First-principles data

## Ca4Au2O (P21/m)
v2-sregTM results
N(E) within ~0.4 eV of E$_{F}$: 0.454 states/eV per atom

## Mg3WPt12 (P4/mmm)
HSE06 results
N(E) within ~0.4 eV of E$_{F}$: 0.487 states/eV per atom